Q: What does r2SCAN on r2SCAN+rVV10 geometries give for a surface Rh atom (bonded to 9 Rh, and to Al of the adsorbate; level with the adsorbate-free surface's top heavy atom) beside intact adsorbed AlMe2Cl on Rh(111) (clean surface) (areal coverage of 1.01 per square nanometer) (remark: partly dissociated, with a bond stretched by over 18%; at best metastable, as a reacted form is lower)?
A: The atoms-in-molecules (AIM) charge on Rh in the ground state is -0.47 e and the final-state Bader charge of Rh, including the core-hole charge is -0.50 e.